Computed values

[r2SCAN+D3(BJ)] TiPt3SSe7 (Pm), under uniaxial strain of +1.6% in the [010] direction: electronic DOS in a window of about ±0.4 eV centered on the Fermi energy = 0.176 states/eV per atom, elastic strain energy = 2.150 meV atom⁻¹, tension-positive uniaxial stress = 1.980 GPa
[SCAN] Sc2ZnAl (P4/mmm): electronic DOS in a window of about ±0.2 eV centered on the Fermi energy = 0.568 states/eV per atom, average electron speed at the Fermi level = 3.711 10⁵ m/s